We ran PET-OMAD-S (machine-learned potential) on Al6P5As (space group C2, no. 5) and found that its average volume per atom is 20.8 Å3/atom.
When substitutional Ge on the Al site (Ge_{Al}) in BaSr2AlO4F (space group I4/mcm, no. 140) (1 in 4) is calculated with r2SCAN+D3(BJ)-ATM, the calculated largest energy gap near the Fermi level is 3.469 eV and the calculated E_gap (HOMO-LUMO) is 0.506 eV.
When the (11-20) surface of KBaSb (space group P63/mmc) (11.9 Å film) is calculated with HSE06, the E_surf is 0.41 J/m².
When the PdPt2Sb2(11-20) surface (space group R-3m, no. 166) (8.0 Å film) is calculated with r2SCAN+SOC, the density of states within about 0.2 eV of the Fermi energy is 0.504 states/eV per atom.
When a neutral missing In atom (v_{In}) (site 3 of 3) in ordered In0.875Al0.125P (space group Fmm2, no. 42) (32-atom cell, from the pure elements) is calculated with PET-OMat-S+D3(BJ) (machine-learned potential), the E_form is 4.24 eV.
When Ag8SbAs2 (space group C2/m, no. 12) is calculated with r2SCAN, the enthalpy of formation is 0.11 eV/atom.
When a neutral missing Se atom (v_{Se}) (next to 2 Pt and 1 Te) in a sheet of PtTeSe4 (36-atom cell, from the pure elements) is calculated with r2SCAN+rVV10 (remark: doubtful: it includes the strain energy of another functional's geometry), the E_form is 1.35 eV.
We ran HSE06 on a neutral Cr vacancy in SrAgCrSe3 (space group P21/m) (24-atom cell) (remark: doubtful: the moment doesn't fit the electron count, so bands are partly filled on this k-mesh) and found that its calculated largest energy gap near the Fermi level is 0.855 eV, its calculated E_gap (HOMO-LUMO) is 0.000 eV, its total spin magnetic moment of the cell is 7 μB and its largest atomic spin magnetic moment is 3.183 μB.
We ran HISS on the V5Mo3(110) surface (space group P4/mmm, no. 123) (4.3 Å film) (remark: doubtful: it includes the strain energy of another functional's geometry) and found that its E_surf is 3.04 J/m².
When a neutral Ne interstitial (Ne_{i}) in La12AlSn3 (space group P4/mmm, no. 123) (32-atom cell, from the pure elements) is calculated with OFR2 (remark: doubtful: it includes the strain energy of another functional's geometry), the E_form is 2.57 eV.
We ran LDA on the HgZn2Te3(010) surface (space group Imm2, no. 44) (6.6 Å film) and found that its E_surf is 0.41 J/m².
We ran r2SCAN on substitutional Ti on the In site (Ti_{In}) (site 1 of 4) in In4Al3PAs6 (space group R3m, no. 160) (1 in 12) and found that its total spin magnetic moment of the cell is 1 μB and its largest atomic spin magnetic moment is 0.809 μB.
When the Sc3PdAl3Si2(10-10) surface (space group P-62m, no. 189) (5.7 Å film) is calculated with HSE06, the density of states within about 0.2 eV of the Fermi energy is 0.294 states/eV per atom.
We ran r2SCAN on substitutional Ta on the Mo site (Ta_{Mo}) (site 1 of 2) in alpha-NiMoO4 (1 in 4) (remark: doubtful) and found that its substitutional energy is -1.32 eV.
When substitutional Mn on the vanadium site (Mn_{V}) (14-fold site) in V8W (space group I4/mmm, no. 139) (1 in 24) is calculated with r2SCAN+rVV10, the substitutional energy is -0.29 eV.
When a neutral missing Pd atom (v_{Pd}) in Y2Pd2Al (space group P4/mbm, no. 127) (30-atom cell, from the pure elements) is calculated with r2SCAN, the E_form is 1.62 eV.
When the (001) surface of SrZn (space group Pnma) (9.3 Å film) is calculated with r2SCAN, the E_surf is 0.55 J/m².
When La4Ni5PtMn2Si8 (space group I-42m, no. 121) is calculated with N12 (remark: doubtful: it includes the strain energy of another functional's geometry), the enthalpy of formation is -0.90 eV/atom.
When a (100) surface slab of Co3Pt4Ni2 (about 8 Å thick (on the ordered crystal's own axes)) is calculated with r2SCAN, the work function is 4.53 eV.
We ran r2SCAN+D3(BJ) on substitutional Br on the Se site (Br_{Se}) in chalcopyrite CuAlSe2 (1 in 16) and found that its substitutional energy is 2.03 eV.
When substitutional C on the N site (C_{N}) (next to 2 Ge and 2 Si) in SnGe2Si3N8 (space group Imm2, no. 44) (1 in 16) is calculated with RS-DDH (remark: doubtful: the run may have ended in a false, metastable or unconverged electronic or spin state), the calculated largest energy gap near the Fermi level is 2.102 eV, the total spin magnetic moment of the cell is 0.001 μB and the largest atomic spin magnetic moment is 0.001 μB.
When substitutional As on the Se site (As_{Se}) (site 1 of 5) in Pt4SSe5Te2 (space group P3m1, no. 156) (1 in 15) is calculated with r2SCAN+rVV10, the a is 3.805 Å, the c-axis lattice parameter is 20.32 Å, the average distance from the dopant site to its 3 nearest neighbors is 2.503 Å and the volume change per atom is -0.764 %.
We ran PBEsol on the (110) surface of perite (PbBiO2Cl) (15.3 Å film) and found that its EA is 3.25 eV.
When a neutral missing Rh atom (v_{Rh}) in Mg3RhAg (space group Cmcm, no. 63) (30-atom cell, from the pure elements) is calculated with SCAN+rVV10 (remark: doubtful: it includes the strain energy of another functional's geometry), the E_form is 1.32 eV.
When substitutional I on the S site (I_{S}) (site 3 of 5) in a sheet of Mo3S5Te (1 in 15) is calculated with PBEsol (remark: doubtful), the work function is 3.91 eV.
When the ZrTiSi(001) surface (space group I4/mmm, no. 139) (7.3 Å film) is calculated with HSE06 (remark: doubtful: it includes the strain energy of another functional's geometry), the E_surf is 1.84 J/m².
We ran r2SCAN+rVV10 on substitutional Se on the S site (Se_{S}) in IrSF (space group R3m, no. 160) (1 in 16) and found that its calculated largest energy gap near the Fermi level is 1.461 eV and its calculated E_gap (HOMO-LUMO) is 1.461 eV.
When the In2B2PAs3(010) surface (space group Cm, no. 8) (7.5 Å film) is calculated with r2SCAN, the average distance from each atom to its closest neighbor is 2.166 Å, the extent of the slab's atomic coordinates along the surface normal is 6.788 Å and the minimum nearest-neighbour distance is 1.924 Å.
When a neutral Ta vacancy in Ta2Sn3Se10 (space group P-1) (30-atom cell, from the pure elements) is calculated with HSE06+D3(BJ) (remark: doubtful: it includes the strain energy of another functional's geometry), the E_form is 4.29 eV.
We ran SevenNet-0 (machine-learned potential) on Cr2Ti4TaNbN8 (space group C2/m, no. 12) and found that its incompressibility is 243 GPa.
When substitutional Ta on the Ti site (Ta_{Ti}) in TiV2 (space group Fd-3m, no. 227) (1 in 8) is calculated with r2SCAN, the density of states within about 0.4 eV of the Fermi energy is 2.108 states/eV per atom.
We ran rev-vdW-DF2 on substitutional Sb on the Se site (Sb_{Se}) (next to 3 W) in WMoS2Se2 (space group P3m1, no. 156) (25% Sb) and found that its calculated E_gap (HOMO-LUMO) is 0.000 eV.